tetragonal C2 Fe2 Sr1 (I4/mmm)
functional: RPA@PBEsol
remark: doubtful: it includes the strain energy of another functional's geometry
ΔEf: -0.01 eV per atom

rhombohedral B2 Ca1 In2 O7 (R32), at 2 GPa
functional: DFT-HSE06
average volume per atom: 15.6 Å³ per atom

tetragonal Co4 Ni1 Sc5 (P4/mmm), +2.4% uniaxial strain along [100], other dimensions held
functional: DFT-HSE06
remark: doubtful: the cells may be in different spin or electronic states, so their differences needn't come from the stated change
density of electronic states g(E) within roughly 0.2 eV on either side of the Fermi level: 0.375 states/eV per atom
near-EF spin polarization: 3.92 %
maximum spin magnetic moment on a single atom: 1.529 Bohr magnetons
strain-induced change in total energy: 6.044 meV atom⁻¹

rhombohedral Ba2 Br3 H3 O3 Sr1 (R3), -1% uniaxial strain along [11-20]
functional: DFT-PBEsol
remark: without LO-TO splitting
top zone-centre optical mode: 3582 cm⁻¹